Relaxed structures from a DFT study of C on Si's site near the interface of SiO2 on 4H-SiC(1-100)

They can include metastable forms and reference structures, such as a clean host or a free molecule. Learned potentials proposed many of the starting structures, and made any amorphous part.

A periodic cell (C161H8O138Si223), relaxed in HSE06:
530
Lattice="12.3112 10.0772 0 -12.3112 10.0772 0 -0.1149 0.7693 25.09" pbc="T T T"
Si -4.68 5.161 0.195
C 4.582 6.971 0.246
C -4.545 7.069 0.208
C 7.752 7.07 0.201
C -7.703 7.186 0.162
H -9.267 10.026 0.18
H 3.057 9.989 0.183
Si -4.781 15.256 0.163
Si 4.526 15.349 0.18
Si 1.533 5.326 0.344
C 4.48 5.271 0.316
C 1.483 7.194 0.278
Si 1.468 15.365 0.323
C 1.488 17.256 0.252
Si -1.538 5.147 0.37
C -1.569 7.039 0.388
Si -1.599 15.219 0.366
C -1.577 17.111 0.382
C 6.076 14.635 1.049
C -6.419 14.725 1.001
Si 3.07 2.82 1.139
C -3.144 4.536 1.137
Si 6.144 7.711 1.088
Si -9.254 7.758 1.137
Si -6.146 7.768 1.059
Si 6.089 12.74 1.133
Si -6.265 12.803 1.121
Si 3.024 12.854 1.127
C -3.224 14.625 1.128
Si -3.124 2.689 1.234
Si 0.001 2.653 1.165
C 0.032 4.542 1.187
C 3.182 4.75 1.16
Si 3.062 7.719 1.167
Si 9.203 7.749 1.209
Si -3.1 7.758 1.213
Si -0.036 7.763 1.21
C -9.264 9.627 1.203
C -0.079 9.639 1.211
C 3.059 9.596 1.208
C 6.157 9.607 1.196
C 9.191 9.645 1.198
C -6.148 9.653 1.167
C -3.125 9.658 1.194
Si -0.024 12.721 1.166
Si -3.149 12.782 1.229
C -0.032 14.608 1.18
C 3.029 14.749 1.19
Si -0.034 17.835 1.194
C -0.072 19.718 1.209
C 1.553 2.108 2.029
Si -10.801 10.28 2.045
Si -7.718 10.277 2.03
Si 1.506 10.257 2.047
Si 4.593 10.264 2.04
C -7.76 12.174 2.025
C 1.527 12.154 2.033
C 4.546 12.166 2.01
C -1.559 2.081 2.073
Si 7.661 10.246 2.105
Si -4.659 10.28 2.091
Si -1.594 10.268 2.105
Si 10.725 10.262 2.105
C 7.629 12.147 2.067
C -4.71 12.188 2.057
C -1.584 12.163 2.074
Si -6.201 5.208 2.872
Si -3.127 5.21 2.92
Si 6.075 5.222 2.874
C -6.163 7.11 2.854
C 6.146 7.111 2.89
Si -3.154 15.289 2.914
C -0.029 17.177 2.95
C 3.053 17.212 2.923
Si -0.018 5.203 2.957
Si 3.076 5.265 2.962
C -3.104 7.107 2.958
C -0.026 7.102 2.963
C 3.052 7.142 2.959
Si -0.038 15.276 2.95
Si 3.041 15.324 2.951
C -3.111 17.183 2.958
Si -1.567 2.703 3.834
Si 1.52 2.709 3.817
C -4.666 4.589 3.799
C -1.577 4.591 3.817
C 1.528 4.598 3.832
C 4.584 4.597 3.833
Si -7.708 7.748 3.784
Si -4.65 7.736 3.812
Si -1.566 7.733 3.846
Si 1.51 7.749 3.845
Si 7.662 7.732 3.828
Si 4.603 7.756 3.808
C -10.809 9.638 3.822
C -7.717 9.638 3.809
C -4.647 9.628 3.846
C 1.499 9.635 3.83
C 4.594 9.641 3.823
Si -7.74 12.785 3.812
Si -4.673 12.787 3.824
Si -1.579 12.783 3.833
Si 1.51 12.78 3.815
Si 4.568 12.782 3.798
Si 7.649 12.777 3.826
C -4.69 14.672 3.792
C -1.598 14.67 3.812
C 1.505 14.671 3.84
C 4.584 14.673 3.804
Si -1.567 17.807 3.84
Si 1.512 17.824 3.825
C -1.579 9.622 3.859
C 7.669 9.62 3.862
C 10.737 9.62 3.86
Si -0.03 0.185 4.722
C -0.026 2.083 4.706
Si -9.264 10.26 4.701
Si -6.19 10.263 4.71
Si -3.113 10.261 4.733
Si -0.035 10.263 4.723
Si 3.045 10.262 4.707
Si 6.124 10.264 4.716
Si 9.205 10.258 4.738
C -9.268 12.156 4.705
C -6.202 12.156 4.696
C -3.121 12.158 4.71
C -0.036 12.16 4.706
C 3.04 12.157 4.7
C 6.111 12.156 4.69
C 9.201 12.155 4.713
Si -4.654 5.225 5.581
Si -1.574 5.225 5.595
Si 1.511 5.228 5.616
Si 4.587 5.228 5.599
C -7.716 7.122 5.571
C -4.647 7.118 5.588
C -1.568 7.115 5.615
C 1.509 7.121 5.621
C 4.596 7.123 5.589
C 7.666 7.116 5.6
Si -4.663 15.303 5.582
Si -1.583 15.303 5.591
Si 1.5 15.303 5.612
Si 4.586 15.302 5.579
C -1.569 17.192 5.611
C 1.509 17.198 5.606
Si -0.036 2.707 6.48
C -3.108 4.595 6.477
C -0.041 4.596 6.492
C 3.05 4.595 6.502
Si -6.181 7.744 6.47
Si -3.108 7.743 6.489
Si -0.035 7.742 6.508
Si 3.056 7.743 6.492
Si 6.132 7.746 6.482
C -9.267 9.629 6.478
C -6.183 9.631 6.479
C -3.103 9.632 6.501
C -0.035 9.631 6.497
C 3.043 9.631 6.484
C 6.13 9.633 6.486
C 9.213 9.632 6.506
Si -9.272 12.782 6.474
Si -6.19 12.78 6.461
Si -3.11 12.783 6.485
Si -0.041 12.785 6.478
Si 3.037 12.783 6.468
Si 6.122 12.781 6.455
Si 9.207 12.783 6.486
C -6.194 14.668 6.471
C -3.115 14.672 6.474
C -0.05 14.674 6.491
C 3.048 14.673 6.489
C 6.118 14.669 6.459
Si -3.106 17.82 6.494
Si -0.034 17.819 6.5
Si 3.056 17.818 6.479
C -0.032 19.708 6.496
C -7.726 12.154 7.325
C 4.584 12.155 7.321
C 7.662 12.157 7.347
C -1.563 2.089 7.39
C 1.493 2.079 7.356
Si -10.807 10.262 7.373
Si -7.725 10.259 7.351
Si -4.644 10.263 7.368
Si -1.565 10.267 7.392
Si 1.501 10.263 7.374
Si 4.586 10.261 7.354
Si 7.671 10.264 7.372
Si 10.75 10.267 7.395
C -4.651 12.156 7.35
C -1.567 12.166 7.389
C 1.49 12.157 7.351
C -6.17 7.116 8.238
C 6.143 7.117 8.248
Si -6.191 15.302 8.235
Si 6.119 15.302 8.226
Si -3.104 5.229 8.256
Si -0.051 5.226 8.278
Si 3.05 5.223 8.286
C -3.104 7.121 8.264
C -0.042 7.118 8.29
C 3.059 7.117 8.276
Si -3.107 15.306 8.256
Si -0.055 15.303 8.274
Si 3.049 15.3 8.275
C -3.102 17.198 8.268
C -0.041 17.196 8.284
C 3.058 17.194 8.265
Si 1.483 2.697 9.124
C -4.658 4.595 9.087
C 1.484 4.588 9.149
Si -7.692 7.732 9.136
Si -4.64 7.749 9.145
Si 4.621 7.733 9.144
C -7.718 9.616 9.116
C -4.634 9.634 9.138
C 4.594 9.616 9.118
C 7.681 9.634 9.143
Si -7.721 12.782 9.076
Si -4.65 12.785 9.116
Si 1.482 12.775 9.119
Si 4.59 12.782 9.071
Si 7.661 12.786 9.113
C -4.657 14.673 9.092
C 1.484 14.665 9.14
Si 1.51 17.82 9.148
Si -1.561 2.713 9.179
C -1.586 4.605 9.206
C 4.606 4.594 9.165
Si -1.585 7.748 9.181
Si 1.509 7.743 9.155
Si 7.674 7.749 9.152
C -10.813 9.63 9.152
C -1.558 9.638 9.17
C 1.497 9.63 9.152
C 10.756 9.638 9.174
Si -1.564 12.79 9.177
C -1.588 14.682 9.202
C 4.605 14.671 9.158
Si -1.583 17.826 9.181
C -9.262 12.124 9.905
C 3.048 12.124 9.9
C 6.107 12.148 9.946
Si -9.253 10.227 10.002
Si 3.057 10.227 10.001
Si -6.185 10.265 9.984
Si -3.098 10.275 10.039
Si 6.127 10.265 9.986
Si 9.217 10.276 10.043
C -6.204 12.148 9.951
C -3.118 12.157 10.012
C 9.194 12.158 10.011
C -0.018 2.098 10.103
Si -0.027 10.27 10.08
C -0.019 12.174 10.099
Si -0.024 20.348 10.084
Si -4.665 5.235 10.832
Si -4.664 15.313 10.837
Si 1.478 5.235 10.917
C -7.648 7.114 10.92
C -4.634 7.135 10.927
C 1.515 7.126 10.931
C 4.667 7.115 10.928
C 7.681 7.135 10.935
Si 1.477 15.312 10.907
C 1.514 17.203 10.924
Si 4.647 5.221 10.974
Si -1.597 5.257 11.014
C -1.605 7.151 10.988
Si -1.598 15.334 11.009
Si 4.645 15.298 10.967
C -1.603 17.229 10.988
Si -9.278 12.777 11.601
Si 3.032 12.777 11.596
C 3.033 4.588 11.733
C -6.175 9.681 11.749
Si -6.246 12.755 11.702
Si 6.065 12.755 11.696
C 3.03 14.665 11.727
C -3.195 4.566 11.772
Si 3.11 7.697 11.767
Si -6.138 7.807 11.82
Si -0.035 7.76 11.806
Si 6.177 7.808 11.83
C -9.237 9.569 11.783
C 3.074 9.57 11.783
C -3.092 9.698 11.828
C 6.138 9.681 11.752
C 9.224 9.7 11.835
Si -3.104 12.763 11.782
Si 9.207 12.765 11.781
C -6.105 14.628 11.846
C -3.193 14.642 11.772
C 6.204 14.627 11.838
Si -0.033 17.839 11.803
Si 3.108 17.774 11.762
Si -0.015 2.752 11.918
C -0.05 4.649 11.929
Si -3.142 7.822 11.864
C -0.021 9.625 11.878
Si -0.016 12.828 11.914
C -0.05 14.725 11.916
Si -3.138 17.9 11.871
C -0.019 19.704 11.883
C 1.613 2.052 12.645
Si -7.721 10.281 12.638
Si 4.59 10.283 12.637
C 1.613 12.128 12.642
C -7.799 12.171 12.58
C -4.709 12.202 12.624
C 4.512 12.172 12.572
C 7.601 12.202 12.62
C -1.579 2.091 12.705
Si -10.739 10.222 12.684
Si 1.569 10.221 12.679
Si -4.665 10.336 12.658
Si 7.648 10.337 12.659
C -1.578 12.164 12.703
Si -1.552 10.292 12.784
Si 10.764 10.297 12.795
O -3.621 4.944 13.124
O -3.615 15.024 13.124
O 3.285 6.926 13.219
O 3.276 17.001 13.213
O -0.086 7.098 13.306
O -0.081 17.176 13.301
Si 2.991 5.337 13.435
O -5.929 7.51 13.448
Si 2.982 15.412 13.43
O 6.391 7.517 13.459
O -3.345 7.57 13.493
Si -5.154 14.528 13.505
Si 7.149 14.525 13.499
O -3.337 17.653 13.503
Si 0.082 5.506 13.62
Si 0.076 15.581 13.603
H -1.647 2.486 13.727
H -1.646 12.556 13.727
O 2.119 2.532 13.923
O 2.122 12.602 13.922
O -4.995 12.917 13.862
O 7.311 12.915 13.857
H -7.68 9.83 14.043
H 4.628 9.835 14.043
Si -8.553 12.859 14.113
Si 3.761 12.86 14.105
O 1.569 5.255 14.179
O -10.564 9.716 14.214
O -4.705 9.731 14.172
O 1.734 9.709 14.207
O 7.612 9.739 14.176
O 1.558 15.325 14.173
O 4.002 4.405 14.309
Si -4.658 8.105 14.321
Si 7.663 8.114 14.333
O 3.993 14.484 14.303
O -1.491 9.831 14.357
O 10.839 9.859 14.377
O -5.697 5.122 14.828
O -0.887 5.093 14.844
O -5.664 15.209 14.842
O -0.921 15.161 14.8
O -8.131 12.17 15.483
O 4.206 12.174 15.471
O 2.795 7.739 15.746
Si 1.769 9.002 15.655
O 2.817 17.821 15.743
Si 1.786 19.081 15.661
O -4.654 7.832 15.913
O 7.673 7.852 15.929
Si -1.121 9.415 15.884
Si -1.1 19.518 15.905
O 0.243 8.533 15.951
O 0.256 18.622 15.959
Si -0.914 4.692 16.413
Si -0.963 14.757 16.365
Si -6.189 15.244 16.366
Si 6.133 15.236 16.365
O -1.229 3.109 16.502
O -7.203 6.413 16.478
O 5.076 6.403 16.459
O -1.28 13.173 16.451
O -2.349 8.676 16.599
O -2.337 18.79 16.616
O -9.994 10.098 16.744
O 2.3 10.104 16.73
Si -8.3 7.527 16.833
Si 3.992 7.525 16.832
O -0.794 10.698 16.789
O 11.555 10.711 16.826
Si -8.079 12.919 16.916
Si 4.215 12.922 16.906
O -6.778 13.848 16.928
O 5.502 13.87 16.954
O 3.02 3.884 17.147
O -2.12 5.461 17.141
O -7.659 9.023 17.088
O 4.633 9.022 17.082
O 2.97 13.932 17.099
O 0.464 15.001 17.129
O -2.17 15.524 17.094
O 0.51 4.936 17.189
O -4.822 5.233 17.189
Si -3.801 8.351 17.229
Si 8.527 8.37 17.247
O -4.874 15.372 17.243
Si -0.537 2.045 17.503
Si -0.603 12.111 17.464
O 1.018 2.429 17.715
Si -8.688 10.15 17.711
Si 3.605 10.154 17.699
O 0.946 12.5 17.703
Si 1.544 14 17.833
Si 1.596 3.934 17.887
O -8.088 11.643 17.918
O 4.203 11.647 17.908
Si -3.487 5.524 18.001
O -4.521 9.633 17.966
O 7.799 9.64 18.001
Si -3.502 15.615 18.005
O 3.263 7.117 18.226
O 3.27 17.192 18.218
O -3.648 7.131 18.32
O -3.61 17.224 18.332
O -1.261 12.214 18.926
O -1.151 2.171 18.983
O -3.435 14.442 19.14
O -3.428 4.366 19.15
O -9.089 9.604 19.184
O 3.197 9.616 19.172
O 1.874 4.31 19.434
O 1.813 14.405 19.371
Si -4.287 10.198 19.503
Si 8.04 10.207 19.538
Si -8.957 8.026 19.556
Si 3.345 8.044 19.555
O -2.719 9.782 19.641
O 9.615 9.813 19.658
O -4.418 11.859 19.778
O 7.93 11.868 19.827
O -7.482 7.77 20.149
O 4.828 7.811 20.139
Si -3.754 13.326 20.306
Si 8.6 13.339 20.332
O -0.602 8.165 20.37
O -0.588 18.28 20.367
O 2.1 7.658 20.482
O -5.295 9.314 20.474
O 7.028 9.319 20.51
Si -1.026 12.246 20.527
O 2.101 17.715 20.471
Si -0.948 2.206 20.588
Si -1.629 9.378 20.76
Si -1.614 19.485 20.781
Si 1.306 4.367 20.948
Si 1.209 14.428 20.867
O -0.774 10.731 21.049
O 0.193 13.179 21.011
O 0.41 15.836 21.041
O -2.339 2.855 21.097
O 0.296 3.103 21.117
O 0.461 5.753 21.086
Si 0.637 7.365 21.09
Si -6.196 8.069 21.074
Si 6.118 8.055 21.072
O 11.552 10.754 21.102
O -2.405 12.875 21.082
Si 0.632 17.443 21.073
O 6.947 6.662 21.196
O -5.367 6.681 21.258
O -4.526 14.253 21.428
O 7.816 14.265 21.448
O 2.429 14.231 21.949
O 2.577 4.28 22.015
O -2.616 8.978 21.967
O 9.699 8.978 21.968
Si -4.497 5.652 22.175
Si -4.52 15.722 22.151
O -3.063 6.434 22.372
O -3.088 16.509 22.361
O 5.485 8.226 22.547
O -6.827 8.347 22.53
O 0.622 7.912 22.596
O 0.638 17.97 22.587
Si -2.928 7.896 23.09
O -9.376 8.977 23.14
Si -2.943 17.968 23.083
O 2.95 8.886 23.176
Si 2.733 14.586 23.498
Si 2.852 4.619 23.59
Si -7.836 8.929 23.623
O -4.99 5.467 23.721
Si 1.411 8.781 23.683
Si 4.482 8.755 23.671
O -11.551 10.299 23.705
O 0.784 10.299 23.716
O -7.341 10.49 23.749
O -5.032 15.547 23.691
Si 1.406 18.869 23.663
O 4.986 10.322 23.82
O 4.082 15.495 23.761
O 1.517 5.478 23.934
O -4.303 8.238 23.928
O 7.995 8.246 23.922
O -1.817 10.944 23.915
O 10.489 10.947 23.921
O -4.668 10.983 23.88
O 7.639 10.953 23.892
O 1.447 15.493 23.917
H -1.597 5.503 24.049
H -1.656 15.572 24.047
O 4.17 5.557 24.053
O -1.659 8.12 24.076
O -1.672 18.184 24.068
Si -0.331 1.038 24.583
O 2.92 3.313 24.586
Si -0.326 11.108 24.582
Si 6.16 11.121 24.59
Si -6.145 11.199 24.567
Si -3.242 11.287 24.618
Si 9.061 11.275 24.625
O 2.853 13.339 24.571
O -0.082 2.654 24.78
O -0.095 12.725 24.78
O 5.921 12.732 24.762
O -6.376 12.805 24.75
O -3.234 12.907 24.822
O 9.07 12.896 24.825
